AlBCO in P3m1, no. 156 | rev-vdW-DF2 (remark: doubtful) | hole effective mass (harmonic mean over directions): 0.589 m_e